Calculated properties

formula  space group  case  method  D(E) averaged from about 0.4 eV below to about 0.4 eV above EF [states/eV per atom]
VTaC2  No. 166  Ti on the Ta site, 1-in-7 replacement  r2SCAN  0.412